r2SCAN meta-GGA gives Pd2AuAl2 in P4/mbm, no. 127 an E_f of -0.67 eV/atom. r2SCAN+U+rVV10 gives TiICl2 in P-1, no. 2 an E_f of -1.57 eV/atom. r2SCAN meta-GGA predicts that La3Cu2Zn9 in Immm, no. 71 has an E_f of -0.31 eV/atom. r2SCAN meta-GGA gives TiIrZn2 in Pmmn, no. 59 an E_f of -0.53 eV/atom.